Calculated properties

amorphous InGaZnO4 of low density (5.24 g/cm³), H atom (of a hydroxyl; nearest O at 0.964 and 2.64 Å; its O has Ga at 1.95 Å (which has 5 O), In at 2.28 Å (6 O)) at interstitial H (charge -1; as a hydroxyl; nearest metals Ga at 2.4 Å, Zn at 2.8 Å, In at 2.9 Å, Ga at 3.0 Å and Ga at 3.2 Å) by HSE06 on r2SCAN geometries (remark: such values missed their lab check, which had only other elements; a learned potential made the glass; it may ionize in a larger cell; metals trap two of the electrons, and in HSE06 such forms are almost never as stable as charge +1; includes a lasting rearrangement of the glass) -> C_Q(²H) 0.310 MHz, η (EFG) 0.05